First-principles data

DFT (r2SCAN) predicts that Fe4Rh5Au (space group P4/mmm) has an absorptive part of the interband relative permittivity at 3 eV of 21 and an absorptive part of the interband relative permittivity at 5 eV of 6.0.
DFT (r2SCAN) gives KHfON (space group Pca21) an electron effective mass along the c axis of 0.44 m0, an electron effective mass me* along the a direction of 0.83 m0 and an electron mass parallel to the b-axis of 1.5 m0.
DFT (r2SCAN) predicts that MnCrSb2 (space group P-3m1) has an EFG Vzz (Cr) of -0.88 ×10²¹ V/m², a quadrupole asymmetry parameter for chromium of 0.00, a magnitude of CQ(Cr) of 3.20 MHz, a highest nuclear quadrupole resonance frequency of chromium of 1.60 MHz, an EFG Vzz (Mn) of -2.28 ×10²¹ V/m² and a quadrupole asymmetry parameter for manganese of 0.00.
r2SCAN+rVV10 predicts that PtY4Te2Se (space group P2/m) has an unscreened plasma frequency of 2.41 eV, a root mean square (RMS) electron velocity on the Fermi surface of 3.44 ×10⁵ m/s, a ρ0λ product of 31.6 ×10⁻¹⁶ Ω m², a minimum plasma frequency of 2.01 eV, a largest intraband plasma frequency of 2.72 eV and a ρλ product along the best axis of 25.2 ×10⁻¹⁶ Ω m².
r2SCAN+U+rVV10 shifted to the HSE06 gap predicts that Mn2TeO3Br2 (space group P21/m) has a long-wavelength refractive index of 2.06, an ε_inf of 4.25, an index of refraction at 589 nm of 2.13, a long-wavelength birefringence of 0.186, an optical anisotropy Δn (589 nm) of 0.219 and an Abbe number of 21.
DFT (r2SCAN) predicts that In2Y9La (space group P4/mmm) has a magnetization M of 0.0 μB/atom.
r2SCAN+U shifted to the HSE06 gap predicts that NiYF6 (space group P-1) has a principal refractive index at 589 nm (51° from b) of 1.57, a principal refractive index at 589 nm (48° from b) of 1.59 and a refractive index at 25° from [001] at a wavelength of 589 nm of 1.65.
r2SCAN+rVV10 gives Mo2CrTe2Se4 (space group Pc) a second-order elastic constant C44 of 44.1 GPa, a second-order elastic constant C55 of 12.4 GPa, a second-order elastic constant C66 of 12.2 GPa, a second-order elastic constant C15 of 0.9 GPa, a second-order elastic constant C25 of -3.1 GPa and a second-order elastic constant C35 of -10.8 GPa.
r2SCAN+rVV10 predicts that SnSb2Te3 (space group P-3m1) has an EFG Vzz (Sn) of 0.47 ×10²¹ V/m² and a quadrupole asymmetry parameter for tin of 0.00.
hybrid DFT (HSE06) gives Ga2HgO4 (space group Fd-3m) a calculated band gap of 2.2 eV.
DFT (r2SCAN) predicts that Rb2CmNb2O7 (space group Cmcm) has a density of electronic states at εF of 0.079 per eV per atom.
r2SCAN+rVV10 shifted to the HSE06 gap predicts that Sn4SF6 (space group Cmc21) has a long-wavelength refractive index of 2.08, an ε_inf of 4.31, an index of refraction at 589 nm of 2.19, a long-wavelength birefringence of 0.081, an optical anisotropy Δn (589 nm) of 0.102 and an Abbe number of 12.
DFT (r2SCAN) predicts that Ti4PN3 (space group P63/mmc) has a density of electronic states at εF of 0.28 per eV per atom.
DFT (r2SCAN) gives Au4Ag2CaGe (space group R-3m) a volume-normalized absorption cross section of a small nanosphere in water (400–700 nm) of 16 μm²/μm³ and a volume-normalized absorption cross section of a small nanosphere in water (700–1350 nm) of 3.2 μm²/μm³.
DFT (r2SCAN) predicts that BiPtPd4 (space group C2/m) has a volume-normalized absorption cross section of a small nanosphere in water (400–700 nm) of 16 μm²/μm³ and a volume-normalized absorption cross section of a small nanosphere in water (700–1350 nm) of 3.6 μm²/μm³.
DFT (r2SCAN) predicts that NbBi2CaO8 (space group Cmmm) has a nearest-neighbour Nb–O distance of 1.96 angstrom, a nearest-neighbour Bi–O distance of 2.14 angstrom and a nearest-neighbour Ca–O distance of 2.25 angstrom.